DFT results

| compound | case | method | remark | result |
|---|---|---|---|---|
| H-containing amorphous SiOCN (11 at.% H, simulated as Si₄₀O₄₀N₁₈C₁₀H₁₄) | one CO2 molecule, at one cell's bottleneck, in a ring of 8 Si, 2 C, 1 N and 5 O atoms, centred 1.86 Å from the nearest atom of the undisturbed glass, closest contact C to H 2.35 Å | PBE0-D3(BJ) on r2SCAN+rVV10 geometries | not checked against measurements; the glass is a bond-switching model; for the intact gas, which may also react with the glass | permeation energy barrier ΔE_perm (top of the easiest pathway through the glass, with the free gas as zero) 1.08 eV; diffusion barrier (highest point on the lowest-barrier path through the glass, relative to the lowest-energy site) 1.65 eV |
| SiO₂ in the amorphous state | one N2 molecule, at one supercell's bottleneck, ringed by 7 Si and 7 O atoms and centred 2.08 Å from the nearest atom of the empty host, with a closest N–O contact of 2.65 Å | rev-vdW-DF2 on r2SCAN+rVV10 geometries | not checked against measurements; a learned potential made the glass | permeation energy barrier ΔE_perm (top of the easiest pathway through the glass, with the free gas as zero) 0.91 eV; diffusion barrier (highest point on the lowest-barrier path through the glass, relative to the lowest-energy site) 1.14 eV |
| amorphous SiO2 with one OH group to six Si (modelled as Si36O75H6) | one Ne atom, at one cell's bottleneck, in a ring of 7 Si and 7 O atoms, centred 2.01 Å from the nearest atom of the undisturbed glass, closest contact Ne to H 2.16 Å | r2SCAN+rVV10 | not checked against measurements; the glass is a bond-switching model | permeation energy barrier ΔE_perm (top of the easiest pathway through the glass, with the free gas as zero) 0.47 eV; diffusion barrier (highest point on the lowest-barrier path through the glass, relative to the lowest-energy site) 0.63 eV; ZPE correction to the permeation barrier 0.03 eV |
| amorphous SiCN:H with a hydrogen content of 21 at.% (simulation cell Si₄₆N₃₂C₂₆H₂₈) | one H2 molecule, site: one cell's bottleneck, ring: 9 Si, 4 C, 5 N, center to nearest atom of undisturbed glass: 1.55 Å, shortest contact: H–H 1.71 Å | r2SCAN on r2SCAN+rVV10 geometries | not checked against measurements; the glass is a bond-switching model; for the intact gas, which may also react with the glass | permeation energy barrier ΔE_perm (top of the easiest pathway through the glass, with the free gas as zero) 0.95 eV; diffusion barrier (highest point on the lowest-barrier path through the glass, relative to the lowest-energy site) 0.97 eV |
| FSG dielectric (SiOF) with [F] = 7 at.% (Si₃₆F₈O₆₈) | one HF molecule, at one supercell's bottleneck, ringed by 6 Si and 6 O atoms and centred 2.26 Å from the nearest atom of the empty host, with a closest H–O contact of 1.56 Å | PBE0-D3(BJ) on r2SCAN+rVV10 geometries | not checked against measurements; the glass is a bond-switching model | permeation energy barrier ΔE_perm (top of the easiest pathway through the glass, with the free gas as zero) 0.22 eV; diffusion barrier (highest point on the lowest-barrier path through the glass, relative to the lowest-energy site) 0.62 eV |
| hydrogenated amorphous silicon, with 10% H (modelled as H12Si108) | one Ne atom, at one cell's bottleneck, in a ring of 16 Si atoms, centred 1.38 Å from the nearest atom of the undisturbed glass, closest contact Ne to H 2.00 Å | r2SCAN+rVV10 | not checked against measurements; a learned potential made the glass | permeation energy barrier ΔE_perm (top of the easiest pathway through the glass, with the free gas as zero) 0.93 eV; diffusion barrier (highest point on the lowest-barrier path through the glass, relative to the lowest-energy site) 0.98 eV; ZPE correction to the permeation barrier 0.03 eV |
| Nb₂O₅ in the amorphous state | one Ne atom, at one supercell's bottleneck, ringed by 7 Nb and 7 O atoms and centred 1.17 Å from the nearest atom of the empty host, with a closest Ne–O contact of 2.35 Å | rev-vdW-DF2 on r2SCAN+rVV10 geometries | not checked against measurements; a learned potential made the glass; bonds of the glass change; the top is approximate, as no saddle converged | permeation energy barrier ΔE_perm (top of the easiest pathway through the glass, with the free gas as zero) 0.95 eV; diffusion barrier (highest point on the lowest-barrier path through the glass, relative to the lowest-energy site) 1.05 eV |
| organosilicate glass (SiCOH) with CH3/Si = 2/3 (Si₂₇C₁₈O₄₅H₅₄ model) | one NO molecule, bottleneck geometry for a single cell: centre to nearest atom of the empty glass 1.68 Å, shortest guest–glass separation N···H 2.51 Å | PBE0-D3(BJ) on r2SCAN+rVV10 geometries | not checked against measurements; the glass is a bond-switching model; the search can miss sites where the gas takes an electron or reacts; one of the path's saddles is unconfirmed, so the barrier may be too low; the top is approximate, as no saddle converged | permeation energy barrier ΔE_perm (top of the easiest pathway through the glass, with the free gas as zero) 0.01 eV; diffusion barrier (highest point on the lowest-barrier path through the glass, relative to the lowest-energy site) 0.27 eV |
| Si₂₈B₆P₄O₇₅ glass (a borophosphosilicate with Si, B and P in the atomic proportions 14:3:2) | one Ne atom | rev-vdW-DF2 on r2SCAN+rVV10 geometries | not checked against measurements; the glass is a bond-switching model; in some cells the top is approximate, as no saddle converged | energy barrier for permeation from the gas phase to the highest saddle point on the most favourable path through the glass, median across 5 simulation cells 0.38 eV; median diffusion activation energy E_D (5 cells, maximum along the most favourable pathway through the glass, measured from the most stable site) 0.49 eV |
| H-containing amorphous SiBCN (8 at.% H, simulated as Si₂₈B₂₄N₅₄C₈H₁₀) | one Ne atom, bottleneck ring of one model cell (8 Si, 3 B, 11 N), center-to-nearest-atom distance 1.97 Å in the undisturbed glass, minimum contact distance 2.06 Å (Ne···H) | rev-vdW-DF2 on r2SCAN+rVV10 geometries | not checked against measurements; the glass is a bond-switching model | permeation energy barrier ΔE_perm (top of the easiest pathway through the glass, with the free gas as zero) 0.53 eV; diffusion barrier (highest point on the lowest-barrier path through the glass, relative to the lowest-energy site) 0.66 eV |
| OSG (SiCOH) with a Si-CH₂-Si to Si-O-Si ratio of 1:3 (Si₃₂C₁₆O₄₈H₃₂ cell) | one H2O molecule, site: one cell's bottleneck, ring: 9 Si, 3 C, 6 O, center to nearest atom of undisturbed glass: 0.74 Å, shortest contact: H–H 1.85 Å | r2SCAN on r2SCAN+rVV10 geometries | not checked against measurements; the glass is a bond-switching model | permeation energy barrier ΔE_perm (top of the easiest pathway through the glass, with the free gas as zero) 0.56 eV; diffusion barrier (highest point on the lowest-barrier path through the glass, relative to the lowest-energy site) 0.96 eV |
| hydrogenated amorphous silicon nitride (SiN:H) with 20% H (modelled as Si44N62H26) | one Ne atom | rev-vdW-DF2 on r2SCAN+rVV10 geometries | not checked against measurements; the glass is a bond-switching model; in some cells the barrier is only a lower bound for its path, or the top is approximate, as no saddle converged | energy barrier for permeation from the gas phase to the highest saddle point on the most favourable path through the glass, median across 5 simulation cells 1.28 eV; median diffusion activation energy E_D (5 cells, maximum along the most favourable pathway through the glass, measured from the most stable site) 1.16 eV |
| amorphous Si4O5N2 | one Cl2 molecule, at one cell's bottleneck, in a ring of 6 Si, 1 N and 5 O atoms, centred 1.95 Å from the nearest atom of the undisturbed glass, closest contact Cl to O 2.65 Å | PBE0-D3(BJ) on r2SCAN+rVV10 geometries | not checked against measurements; a learned potential made the glass; for the intact gas, which may also react with the glass | permeation energy barrier ΔE_perm (top of the easiest pathway through the glass, with the free gas as zero) 2.56 eV; diffusion barrier (highest point on the lowest-barrier path through the glass, relative to the lowest-energy site) 3.04 eV |
| a-SiC:H with 42 at.% H (modeled as Si₄₀C₄₄H₆₀) | one HCl molecule, one amorphous cell, at the diffusion path's bottleneck, nearest atom 1.55 Å from its center in the gas-free matrix, minimum penetrant–matrix distance H–H 1.39 Å | rev-vdW-DF2 on r2SCAN+rVV10 geometries | not checked against measurements; the glass is a bond-switching model; for the intact gas, which may also react with the glass | permeation energy barrier ΔE_perm (top of the easiest pathway through the glass, with the free gas as zero) 1.43 eV; diffusion barrier (highest point on the lowest-barrier path through the glass, relative to the lowest-energy site) 1.51 eV |
| carbon-doped oxide (SiCOH) with one CH3 for every three Si (amorphous Si₃₀C₁₀O₅₅H₃₀ model) | one HF molecule | r2SCAN on r2SCAN+rVV10 geometries | not checked against measurements; the glass is a bond-switching model; in some cells a lower path may be missing, or the gas only turns or shifts at the saddle | energy barrier for permeation from the gas phase to the highest saddle point on the most favourable path through the glass, median across 5 simulation cells -0.11 eV; median diffusion activation energy E_D (5 cells, maximum along the most favourable pathway through the glass, measured from the most stable site) 0.36 eV |
| Si₃N₄ in the amorphous state | one Ne atom, at one supercell's bottleneck, ringed by 5 Si and 5 N atoms and centred 2.01 Å from the nearest atom of the empty host, with a closest Ne–N contact of 2.23 Å | rev-vdW-DF2 on r2SCAN+rVV10 geometries | not checked against measurements; a learned potential made the glass | permeation energy barrier ΔE_perm (top of the easiest pathway through the glass, with the free gas as zero) 2.95 eV; diffusion barrier (highest point on the lowest-barrier path through the glass, relative to the lowest-energy site) 2.75 eV |
| amorphous Si2N2O | one N2 molecule, at one cell's bottleneck, in a ring of 5 Si, 4 N and 1 O atoms, centred 1.04 Å from the nearest atom of the undisturbed glass, closest contact N to O 2.19 Å | PBE0-D3(BJ) on r2SCAN+rVV10 geometries | not checked against measurements; a learned potential made the glass; for the intact gas, which may also react with the glass | permeation energy barrier ΔE_perm (top of the easiest pathway through the glass, with the free gas as zero) 6.37 eV; diffusion barrier (highest point on the lowest-barrier path through the glass, relative to the lowest-energy site) 6.14 eV |
| amorphous HfSiO4 | one Ne atom, at one cell's bottleneck, in a ring of 2 Hf, 4 Si and 6 O atoms, centred 1.85 Å from the nearest atom of the undisturbed glass, closest contact Ne to O 2.29 Å | r2SCAN+rVV10 | not checked against measurements; a learned potential made the glass | permeation energy barrier ΔE_perm (top of the easiest pathway through the glass, with the free gas as zero) 0.79 eV; diffusion barrier (highest point on the lowest-barrier path through the glass, relative to the lowest-energy site) 0.93 eV; ZPE correction to the permeation barrier 0.03 eV |
| a-C:H with 36 at.% H (modeled as C₉₆H₅₄) | one CO molecule, bottleneck geometry for a single cell: centre to nearest atom of the empty glass 1.75 Å, shortest guest–glass separation O···H 1.78 Å | r2SCAN on r2SCAN+rVV10 geometries | not checked against measurements; the glass is a bond-switching model; for the intact gas, which may also react with the glass | permeation energy barrier ΔE_perm (top of the easiest pathway through the glass, with the free gas as zero) 2.18 eV; diffusion barrier (highest point on the lowest-barrier path through the glass, relative to the lowest-energy site) 2.25 eV |
| glassy phosphosilicate network of composition Si₃₂P₄O₇₄ with 0.125 P atoms per Si | one triplet O2 molecule, site: one cell's bottleneck, ring: 6 Si, 1 P, 7 O, center to nearest atom of undisturbed glass: 1.99 Å, shortest contact: O–O 2.48 Å | r2SCAN+rVV10 | not checked against measurements; the glass is a bond-switching model; the search can miss sites where the gas takes an electron or reacts | permeation energy barrier ΔE_perm (top of the easiest pathway through the glass, with the free gas as zero) 0.77 eV; diffusion barrier (highest point on the lowest-barrier path through the glass, relative to the lowest-energy site) 1.08 eV; ZPE correction to the permeation barrier 0.05 eV |
| organosilicate glass (SiCOH) with CH3/Si = 1 (Si₂₂C₂₂O₃₃H₆₆ model) | one HF molecule, one amorphous cell, at the diffusion path's bottleneck, nearest atom 1.89 Å from its center in the gas-free matrix, minimum penetrant–matrix distance H–H 2.02 Å | r2SCAN on r2SCAN+rVV10 geometries | not checked against measurements; the glass is a bond-switching model; a lower path may be missing; the top is approximate, as no saddle converged | permeation energy barrier ΔE_perm (top of the easiest pathway through the glass, with the free gas as zero) -0.06 eV; diffusion barrier (highest point on the lowest-barrier path through the glass, relative to the lowest-energy site) 0.38 eV |
| AlN in the amorphous state | one H2 molecule | r2SCAN+rVV10 | not checked against measurements; a learned potential made the glass; for the intact gas, which may also react with the glass; may be too low, as a cell with no path isn't counted | energy barrier for permeation from the gas phase to the highest saddle point on the most favourable path through the glass, median across 4 simulation cells 4.16 eV; E_perm incl. ZPE (top of easiest path through the glass vs. free gas, median of 4 cells) 4.41 eV; median diffusion activation energy E_D (4 cells, maximum along the most favourable pathway through the glass, measured from the most stable site) 3.77 eV; diffusion activation barrier E_D with zero-point vibrational energy (deepest well to the highest point on the easiest path through the amorphous matrix, median for 4 cells) 3.88 eV |
| amorphous Si₃₀B₈O₇₂ (borosilicate glass, 4 B : 15 Si) | one H2 molecule, one amorphous cell, at its Si7B3O10 ring bottleneck, nearest atom 2.49 Å from the center in the gas-free matrix, minimum penetrant–matrix distance H–O 2.40 Å | r2SCAN on r2SCAN+rVV10 geometries | not checked against measurements; the glass is a bond-switching model; one of the path's saddles is unconfirmed, so the barrier may be too low | permeation energy barrier ΔE_perm (top of the easiest pathway through the glass, with the free gas as zero) 0.17 eV; diffusion barrier (highest point on the lowest-barrier path through the glass, relative to the lowest-energy site) 0.22 eV |
| HfAl₂O₅ in the amorphous state | one H2O molecule, bottleneck geometry for a single cell: centre to nearest atom of the empty glass 1.72 Å, shortest guest–glass separation H···O 1.45 Å | PBE0-D3(BJ) on r2SCAN+rVV10 geometries | not checked against measurements; a learned potential made the glass; bonds of the glass change; for the intact gas, which may also react with the glass; the gas reacts beyond the saddle | permeation energy barrier ΔE_perm (top of the easiest pathway through the glass, with the free gas as zero) 2.00 eV; diffusion barrier (highest point on the lowest-barrier path through the glass, relative to the lowest-energy site) 2.91 eV |